{"compound": "2H-molybdenum ditelluride", "system": "vanadium replacing Mo, atoms exchanged with reservoirs of the pure elements", "method": "HSE06", "remark": "a hybrid suits this metal reservoir poorly; not checked against measurements", "defect formation energy at mid-gap [eV]": -0.37, "ground-state defect charge for E_F − E_V = E_g/2 [e]": -1, "defect formation energy at the valence band maximum (q = 0) [eV]": -0.07, "defect formation energy at the valence band maximum (q = -1) [eV]": 0.23}
{"compound": "ZrSiO4", "space_group": "I41/amd", "system": "In on Si's site, with the pure elements as reservoirs", "method": "r2SCAN with HSE06 band edges", "remark": "not converged with the cell's size; not checked against measurements", "defect formation energy at mid-gap [eV]": 6.67, "ground-state defect charge for E_F − E_V = E_g/2 [e]": -1}
{"compound": "ceria (cerium dioxide)", "system": "Fe interstitial (Fe_i), atoms exchanged with reservoirs of the pure elements", "method": "r2SCAN with HSE06 band edges", "remark": "a lower state may be missing; not checked against measurements", "defect formation energy at mid-gap [eV]": 0.74, "ground-state defect charge for E_F − E_V = E_g/2 [e]": 2}
{"compound": "luzonite Ga3AlAs4", "space_group": "P-43m", "system": "Hf on Ga's site, an ordered alloy, with the pure elements as reservoirs", "method": "r2SCAN with HSE06 band edges", "remark": "not checked against measurements", "defect formation energy at mid-gap [eV]": 0.60, "ground-state defect charge for E_F − E_V = E_g/2 [e]": 1}
{"compound": "GaAl3P4", "space_group": "P-43m", "system": "C on P's site, an ordered alloy, with the pure elements as reservoirs", "method": "HSE06", "remark": "not checked against measurements", "defect formation energy at mid-gap [eV]": 2.37, "ground-state defect charge for E_F − E_V = E_g/2 [e]": -1, "defect formation energy at the valence band maximum (q = -1) [eV]": 3.52}
{"compound": "MgZn7Se8", "space_group": "F-43m", "system": "C on Se's site, an ordered alloy, on the 16e site with 3 Zn + 1 Mg neighbours at a mean 2.47 Å, with the pure elements as reservoirs", "method": "r2SCAN with HSE06 band edges", "remark": "not checked against measurements", "defect formation energy at mid-gap [eV]": 5.45, "ground-state defect charge for E_F − E_V = E_g/2 [e]": -1}
{"compound": "ordered In0.25Al0.75P", "space_group": "P-43m", "system": "O replacing P (OP), ordered compound, μ_i set to the pure elements", "method": "r2SCAN with HSE06 band edges", "remark": "not checked against measurements", "defect formation energy at mid-gap [eV]": -1.52, "ground-state defect charge for E_F − E_V = E_g/2 [e]": 1}
{"compound": "GaAlSb2", "space_group": "P-4m2", "system": "Y on Al's site, an ordered alloy, with the pure elements as reservoirs", "method": "HSE06", "remark": "a hybrid suits this metal reservoir poorly; not checked against measurements", "defect formation energy at mid-gap [eV]": 0.03, "ground-state defect charge for E_F − E_V = E_g/2 [e]": 0.00, "defect formation energy at the valence band maximum (q = 0) [eV]": 0.03}
{"compound": "ordered Sc0.125Al0.875N", "space_group": "Cm", "system": "Ba replacing Al (BaAl), chemically ordered alloy, 2a site, 4 N neighbors, mean bond length 1.91 Å, elemental reservoirs", "method": "r2SCAN with HSE06 band edges", "remark": "not converged with the cell's size; not checked against measurements", "defect formation energy at mid-gap [eV]": 5.62, "ground-state defect charge for E_F − E_V = E_g/2 [e]": -1}
{"compound": "rhombohedral bismuth(III) telluride", "system": "P replacing Bi (PBi), atoms exchanged with reservoirs of the pure elements", "method": "HSE06", "remark": "not checked against measurements", "defect formation energy at mid-gap [eV]": 1.31, "ground-state defect charge for E_F − E_V = E_g/2 [e]": 0.00, "defect formation energy at the valence band maximum (q = 0) [eV]": 1.31}
{"compound": "rhombohedral BTO", "system": "Zn interstitial (Zn_i), atoms exchanged with reservoirs of the pure elements", "method": "HSE06", "remark": "a lower state may be missing; not checked against measurements", "defect formation energy at mid-gap [eV]": 2.30, "ground-state defect charge for E_F − E_V = E_g/2 [e]": 2, "defect formation energy at the valence band maximum (q = +2) [eV]": -1.86, "defect formation energy at the valence band maximum (q = +1) [eV]": 1.58}
{"compound": "rhombohedral Bi2Se3", "space_group": "R-3m", "system": "K on Bi's site, with the pure elements as reservoirs", "method": "HSE06", "remark": "not checked against measurements", "defect formation energy at mid-gap [eV]": -0.43, "ground-state defect charge for E_F − E_V = E_g/2 [e]": -2, "defect formation energy at the valence band maximum (q = 0) [eV]": -0.04, "defect formation energy at the valence band maximum (q = -2) [eV]": 0.41}
{"compound": "cristobalite-like germanium diselenide", "space_group": "I-42d", "system": "Rh replacing Ge (RhGe), atoms exchanged with reservoirs of the pure elements", "method": "HSE06", "remark": "a hybrid suits this metal reservoir poorly; not checked against measurements", "defect formation energy at mid-gap [eV]": 1.10, "ground-state defect charge for E_F − E_V = E_g/2 [e]": -1, "defect formation energy at the valence band maximum (q = +1) [eV]": 0.94, "defect formation energy at the valence band maximum (q = 0) [eV]": 1.34, "defect formation energy at the valence band maximum (q = -1) [eV]": 2.33, "defect formation energy at the valence band maximum (q = -3) [eV]": 6.34}
{"compound": "alpha-quartz germania", "system": "Li replacing Ge (LiGe), atoms exchanged with reservoirs of the pure elements", "method": "r2SCAN with HSE06 band edges", "remark": "not checked against measurements", "defect formation energy at mid-gap [eV]": 6.33, "ground-state defect charge for E_F − E_V = E_g/2 [e]": -1}
{"compound": "arsenic selenide", "space_group": "C2/m", "system": "Te replacing Se (TeSe), Wyckoff letter i, multiplicity 4, first shell of 3 As, mean neighbour distance 2.62 Å, atoms exchanged with the pure elements", "method": "HSE06", "remark": "a lower state may be missing; not checked against measurements", "defect formation energy at mid-gap [eV]": 0.17, "ground-state defect charge for E_F − E_V = E_g/2 [e]": 0.00, "defect formation energy at the valence band maximum (q = 0) [eV]": 0.17}
{"compound": "ordered GeSe0.75S0.25", "space_group": "P-1", "system": "Pt interstitial (Pt_i), ordered compound, μ_i set to the pure elements", "method": "rev-vdW-DF2 with HSE06 band edges", "remark": "a lower state may be missing; not checked against measurements", "defect formation energy at mid-gap [eV]": 0.28, "ground-state defect charge for E_F − E_V = E_g/2 [e]": 0.00}